When a perovskite cell of 8 SrHfO3 units with 6 of its strontium atoms replaced by barium (single SQS realization, relaxed to zero stress then held at constant strain, P2/m symmetry, a ≤ b ≤ c in the pseudocubic frame, monodomain state at 0 K) is calculated with DFT-PBEsol (remark: not checked against measurements; its symmetry isn't settled), the b-axis large-signal dielectric constant κ for a ±1 MV/cm field swing is 44.4, the ΔPb from 0 to 1 MV/cm (E ∥ b) is 3.84 μC/cm² and the stored energy density at 1 MV/cm along the b axis is 1.92 J/cm³.

We ran CCSD(T)//ωB97X-D3(BJ) on the gas-phase ion-pair formation e⁻ + MgH(NMe2) → Mg(NMe2)⁺ + H⁻ + e⁻ (remark: not checked against measurements; a ground state's spin is unsure) and found that its thermochemical onset at 0 K is 9.24 eV.

When the gas-phase dissociative ionization e⁻ + SiH3Me → SiH2Me + H⁺ + 2 e⁻ is calculated with B2GP-PLYP-D3(BJ)//ωB97X-D3(BJ) (remark: not checked against measurements), the thermochemical onset at 0 K is 17.43 eV.

We ran rev-vdW-DF2//r2SCAN+rVV10 on the etch step *RhBr2 + *Br → RhBr3(g) (the Rh is an adatom, and takes Br from the terrace) on Rh(111) with 1.0 Br per nm² on its terrace (0.99 nm² cell) (remark: not checked against measurements; a higher saddle may lie on the way; its electronic state is in doubt; r2SCAN+rVV10's magnetism here may be an artefact) and found that its activation energy is 0.32 eV.